DFT results

Ti4Ta5W4Al3 in #225 was studied in PBEsol, where its magnetic moment equals 0.0 μB per atom.
Within r²SCAN+rVV10, Ge2SbTe4 in #166 is found to have a magnetic moment of 0.0 μB per atom.
Sm2YAu3Sb4 in #166 was studied in r2SCAN (remark: 4f moments left out), where its magnetic moment equals 0.0 μB per atom.
Within PBEsol, ScZr3C3Br2 in #10 is found to have a magnetic moment of 0.0 μB per atom.
Within r²SCAN+rVV10, CuAu2TaTe4 in #111 is found to have a magnetic moment of 0.0 μB per atom.
Within r²SCAN+U, PbV2O7 in #163 is found to have a magnetic moment of 0.0 μB per atom.
Ir7Zn4As6 in #229 was studied in r2SCAN, where its magnetic moment equals 0.0 μB per atom.
Sr23HgZr4O32 in #65 was studied in PBE0, where its magnetic moment equals 0.0 μB per atom.